Calculated properties

molybdenum(IV) fluoride (P4$_{2}$/mnm, #136) was studied in r2SCAN+U+rVV10, where its distance to the convex hull equals 32 meV atom⁻¹ and its volumetric mass density equals 4.31 g/cm3.
Within DFT (r2SCAN), Ca$_{3}$InN$_{3}$ (P6$_{3}$/m, #176) is found to have a bandgap (r2SCAN, SOC not included) of 0.90 eV.
Within DFT (r2SCAN), barium pyroborate (P$\bar{1}$, #2) is found to have a second-order elastic constant C$_{44}$ of 25.4 GPa, a second-order elastic constant C$_{55}$ of 31.0 GPa, a second-order elastic constant C$_{66}$ of 28.0 GPa, a second-order elastic constant C$_{14}$ of 1.5 GPa, a second-order elastic constant C$_{15}$ of 2.2 GPa and a second-order elastic constant C$_{16}$ of 10.3 GPa.
Within DFT (r2SCAN), Ni$_{2}$Pt$_{8}$Ti (C2/m, #12) is found to have a density of states at the Fermi level with spin-orbit coupling of 0.91 per eV per atom and a cohesive energy including spin-orbit coupling of 5.36 eV/atom.
Within DFT (r2SCAN), GaIn$_{2}$Sc (P4/mmm, #123) is found to have an ω$_{p}$ of 6.18 eV, a Fermi-surface rms average of v$_{F}$ of 8.25 ×10⁵ m/s, a bulk resistivity × electron mean free path of 11.6 ×10⁻¹⁶ Ω m², a minimum plasma frequency of 5.68 eV, a highest plasma frequency ω$_{p}$ in any direction of 6.41 eV and a ρ × λ (best axis) of 10.9 ×10⁻¹⁶ Ω m².
GeO$_{28}$S$_{8}$Sr$_{2}$ (P2$_{1}$/c, #14) was studied in DFT (r2SCAN), where its effective hole mass parallel to a equals 4.3 m0.
Within r2SCAN+U shifted to the HSE06 gap, La$_{2}$NiO$_{6}$Rh (P2$_{1}$/c, #14) is found to have a calculated absorption onset relative to the band gap of 0.01 eV, a threshold energy for direct absorption of 10 per micrometer of 1.68 eV, an α$_{dir}$(589 nm) of 19 per μm and a photovoltaic efficiency limit of a 0.5 μm film from direct optical transitions of 27.9 %.
Ba$_{3}$MnS$_{6}$U (R$\bar{3}$c, #167) was studied in r2SCAN+rVV10, where its CBM effective mass equals 27.00 m0.
Within DFT (r2SCAN), BaO$_{6}$PtTa (P312, #149) is found to have a magnitude of m$_{s}$(Pt) with SOC of 0.26 μB and a total spin magnetization with SOC of 0.78 μB per formula unit.
Cs5CuP2 (P63/mmc) was studied in r2SCAN+rVV10 shifted to the HSE06 gap, where its calculated absorption onset relative to the band gap equals 0.54 eV, its threshold energy for direct absorption of 10 per micrometer equals 1.54 eV, its α$_{dir}$(589 nm) equals 13 per μm and its photovoltaic efficiency limit of a 0.5 μm film from direct optical transitions equals 15.7 %.
Within DFT (r2SCAN), Au$_{6}$SnZn$_{5}$ (P2/m, #10) is found to have a C$_{abs}$/V of a small sphere in water (400–700 nm) of 12 μm²/μm³ and a C$_{abs}$/V of a small sphere in water (700–1350 nm) of 2.0 μm²/μm³.
Within DFT (r2SCAN), CrNi$_{6}$Zn$_{3}$ (P2$_{1}$/m, #11) is found to have a formation enthalpy of -0.12 eV/atom.
Within r2SCAN+rVV10, Np$_{2}$Rb$_{3}$Te$_{6}$Y (C2/m, #12) is found to have a distance to the convex hull of 2 meV atom⁻¹, a cohesive energy E$_{c}$ of 4.15 eV/atom, a volumetric mass density of 5.75 g/cm3 and a SOC-corrected formation energy of -1.465 eV/atom.
CCa$_{4}$N$_{4}$ (Pnma, #62) was studied in DFT (r2SCAN), where its linear pressure coefficient of E$_{g}$ equals 17.7 meV/GPa, its calculated hydrostatic deformation potential of the gap (dE_g/dlnV) equals -1.23 eV, its calculated change in the smallest direct energy gap per unit volumetric strain equals -1.11 eV and its K equals 69.4 GPa.
Cl$_{7}$Cs$_{2}$Pb$_{2}$Rb (I4/mmm, #139) was studied in r2SCAN+rVV10, where its minimum lead–chlorine bond distance d$_{min}$ equals 2.81 angstrom, its minimum cesium–chlorine bond distance d$_{min}$ equals 3.36 angstrom and its minimum rubidium–chlorine bond distance d$_{min}$ equals 3.82 angstrom.
Within DFT (r2SCAN), AsTa$_{2}$ (Pnnm, #58) is found to have a mean atoms-in-molecules (AIM) basin volume for Ta of 16.1 Å³ and a mean atoms-in-molecules (AIM) basin volume for As of 18.8 Å³.
Within DFT (r2SCAN), CuY$_{2}$Zn (P4/mmm, #123) is found to have a spectral reflectance R(λ) at 450 nm of 38 %, a spectral reflectance R(λ) at 550 nm of 43 %, a spectral reflectance R(λ) at 633 nm of 47 % and a spectral reflectance R(λ) at 650 nm of 48 %.
Within DFT (r2SCAN), AlIrO$_{4}$ (Cmmm, #65) is found to have a cohesive energy including spin-orbit coupling of 5.42 eV/atom.
Within DFT (r2SCAN), CuFe$_{2}$Ni (P4mm, #99) is found to have a volume of 11.4 A^3/atom.
Within DFT (r2SCAN), BCo$_{2}$Fe$_{2}$Y (Cmm2, #35) is found to have a normalized volume derivative of the magnetic moment, (V/M)(dM/dV) of 0.81 and a K of 153 GPa.
N$_{3}$Sc$_{4}$Sn$_{3}$Zr$_{2}$ (C2/c, #15) was studied in DFT (r2SCAN), where its Sc 3d orbital occupancy per atom equals 1.8, its normalized first moment of the occupied Sc 3d projected density of states about E$_{F}$ equals -2.68 eV, its Zr 4d orbital occupancy per atom equals 2.8, its normalized first moment of the occupied Zr 4d projected density of states about E$_{F}$ equals -2.86 eV, its Sn 5s orbital occupancy per atom equals 1.5 and its normalized first moment of the occupied Sn 5s projected density of states about E$_{F}$ equals -7.65 eV.
Within r2SCAN+rVV10 shifted to the HSE06 gap, Ac$_{2}$PaS$_{6}$Tl$_{2}$ (C2/m, #12) is found to have a long-wavelength index of refraction of 2.26, a clamped-ion dielectric permittivity ε(∞) of 5.10, a n(589 nm) of 2.40, a long-wavelength birefringence of 0.086, a Δn at 589 nm of 0.146 and a threshold energy for direct absorption of 1 per micrometer of 2.32 eV.
Within DFT (r2SCAN), AsCeN$_{2}$Pa (I4mm, #107) is found to have a Pa 5f orbital occupancy per atom of 1.6, an occupied Pa 5f band center relative to the valence band maximum of -2.19 eV, an As 4s orbital occupancy per atom of 1.6, an occupied As 4s band center relative to the valence band maximum of -9.80 eV, an As 4p orbital occupancy per atom of 3.7 and an occupied As 4p band center relative to the valence band maximum of -1.56 eV.
Within DFT (r2SCAN), N$_{2}$TiZr (I4$_{1}$/amd, #141) is found to have a hyperbolic window width of 0.00 eV and a mean imaginary dielectric constant ε₂ due to interband transitions at wavelengths of 800 to 2500 nm of 3.3.